Simulation summary

At the RPBE-D3//r2SCAN+rVV10 level, hexafluoroacetylacetone (enol) adsorbed on α-quartz SiO2(0001) with 9.7 geminal silanols per nm² (coverage 0.70 per nm², intact) (remark: the same calculation in r2SCAN+rVV10 missed its lab check) shows an E_ads (negative for stable adsorption) of -0.34 eV.
At the r2SCAN+rVV10 level, aniline adsorbed on Si(100)-(2×1), with one F on each dimer atom (intact molecule, surface coverage 0.85 nm^-2) (remark: not checked against measurements) shows an E_ads (negative for stable adsorption) of -0.55 eV.